Within r2SCAN meta-GGA, 4H-SiC (P63mc) doped with 7.6×10²⁰ cm⁻³ Pb (1.56% of the C sublattice) (periodic array of neutral dopants, site beside 4 Si (hexagonal), at the undoped r2SCAN lattice, site symmetry 3m) (remark: not checked against measurements; another form is close in energy, and other methods may prefer it) is found to have a fractional change in the c lattice constant if the supercell were relaxed of 0.654 %, a lattice strain perpendicular to the c axis upon cell relaxation of 0.635 %, a doping-induced linear strain coefficient β (ε = βN) of 8.48 Å^3 and a theoretical shift in band-gap energy when only the dopants' lattice strain is included of 0.000 eV.